Task: estimate the GW (G0W0@r²SCAN) result for CsAlS2 [C2/c] (start: r²SCAN).
Answer: calculated band gap 5.69 eV

Task: estimate the r²SCAN+U result for CuCr2O7 [C2/c].
Answer: energy of formation -1.41 eV/atom